Computed values

formula & case & functional & remark & result \\
\hline
amorphous SiO2 with 4.1 OH per nm² & (cyclopentadienyl)tris(dimethylamido)hafnium adsorbed on a full inhibitor layer of trimethoxy(phenyl)silane (bound by SiPh(OMe)3 + H* → SiC8H11O2* + CH4O; 2.1 per nm²), less one molecule per cell,, 1.45 nm² cell & r2SCAN+rVV10 & one patch of a glass that a learned potential made; the reference layer relaxed to a lower form; the slab has a lower form & shortest distance from the molecule's H to the surface's Si 3.03 Å; height of the precursor's Hf above the undisturbed layer's top heavy atom -1.1 Å; net Bader charge of the adsorbed molecule 0.02 e \\
bare Si(100), with buckled dimers (p(2×2)) & GeH4 adsorbed, 1.18 nm² cell & r2SCAN+rVV10 & - & shortest distance from the molecule's H to the surface's Si 1.78 Å; elongation of the molecule's most stretched Ge-H bond on adsorption 7 % \\